Calculations on AlCpI2 adsorbed on Al/Rh-terminated RhAl(110) with rev-vdW-DF2 (remark: some starts fell apart, so it may be short-lived) yield a d(Al_ads–Rh_surf), shortest of 2.55 angstrom, a shortest adsorbate-surface Al-Al bond length of 2.60 angstrom, a d(C_ads–Rh_surf), shortest of 2.25 angstrom, a d(I_ads–Rh_surf), shortest of 2.90 angstrom, a d(Al–C) in the adsorbate of 2.04 angstrom and a longest carbon-carbon bond length in the adsorbate of 1.52 angstrom.